First-principles data

crystal	space group	functional	energy relative to the composition-weighted average of InGa₃NAs₃ and InAl₃NAs₃ in their Pmm2 forms [meV atom⁻¹]
In2Al3Ga3N2As6	C2	PBE	2.189